{"formula": "ordered Hf0.5Ti0.5O2", "sg": "P-1, No. 2", "xc": "r²SCAN", "m_h* along the lightest direction [mₑ]": 1.46, "largest principal effective mass of holes [mₑ]": 4.06, "m*_DOS,h [mₑ]": 3.72, "vertical energy spacing from the valence band edge to the next band below [eV]": 0.26, "minimum VB1–VB2 splitting over states near the VBM [eV]": 0.02, "splitting between the spin-up and spin-down valence band maxima [eV]": 0.00}
{"formula": "Cd2ZnS3", "sg": "Cmc21, No. 36", "xc": "r2SCAN+rVV10", "m_h* along the lightest direction [mₑ]": 0.99, "largest principal effective mass of holes [mₑ]": 1.48, "splitting between the spin-up and spin-down valence band maxima [eV]": 0.00, "vertical energy spacing from the valence band edge to the next band below [eV]": 0.01}